First-principles data

Measurements on unstrained O3Sc2 (cubic, Ia-3) find a band gap of 6.0 eV. WC gives rhombohedral O3Sc2 (space group #160) (-0.5% uniaxial strain parallel to [1-100]) a theoretical bandgap of 2.9 eV. DFT (PBEsol) gives tetragonal ordered Ba0.5Ca0.5TiO3 (space group #123) ((001) in-plane biaxial strain of +0.5%) an electron band mass of 0.56 m₀.